Computed values

Ga2Al3P2As3 (space group Cm)
functional: GGA-PBE
d_min(P–first shell): 2.388 Å
distance from phosphorus to the furthest atom in its first coordination sphere: 2.405 Å

Ga6P2As3Sb (space group Cm, no. 8)
functional: r²SCAN
d_min(P–first shell): 2.357 Å
distance from phosphorus to the furthest atom in its first coordination sphere: 2.420 Å

cristobalite-type BPO4, +0.5% uniaxial strain parallel to [100]
functional: r²SCAN
remark: doubtful
d_min(P–first shell): 1.527 Å
distance from phosphorus to the furthest atom in its first coordination sphere: 1.527 Å

Ga6N5P (space group Cm, no. 8)
functional: GGA-PBEsol
d_min(P–first shell): 2.219 Å
distance from phosphorus to the furthest atom in its first coordination sphere: 2.262 Å

LaAsP2 (space group C2/m, no. 12)
functional: GGA-PBEsol
d_min(P–first shell): 2.273 Å
distance from phosphorus to the furthest atom in its first coordination sphere: 2.423 Å

Al5GaN3P3 (space group Cm, no. 8)
functional: GGA-PBEsol
d_min(P–first shell): 2.235 Å
distance from phosphorus to the furthest atom in its first coordination sphere: 2.445 Å

Mn2CaPAs (space group P3m1, no. 156), pressure: 4 GPa
functional: GGA-PBE
remark: doubtful
d_min(P–first shell): 2.277 Å
distance from phosphorus to the furthest atom in its first coordination sphere: 2.415 Å

Ga6P3As2Sb (space group Cm)
functional: GGA-PBEsol
d_min(P–first shell): 2.343 Å
distance from phosphorus to the furthest atom in its first coordination sphere: 2.414 Å